Computed values

Sb₂Se₂ICl (No. 12) by vdW-DF-cx (remark: doubtful: it includes the strain energy of another functional's geometry) → excess enthalpy over a mechanical mixture of R3̄m SbSeCl and R3̄m SbSeI 0.579 meV per atom